monoclinic HfO2 [P21/c], interstitial Be, in the lowest form on its migration path by HSE06 hybrid DFT (remark: a rival form or path lies close; not checked against measurements) → lowest principal elastic dipole moment at charge +2 and E_F = E_v (positive sign: defect expands the lattice) -3.0 eV, median eigenvalue of P_ij for q = +2 and E_F = E_v (positive = lattice expansion) 5.0 eV, largest eigenvalue of the defect force-dipole tensor at charge +2, with the Fermi level at the valence band edge (positive when the defect expands the lattice) 13.5 eV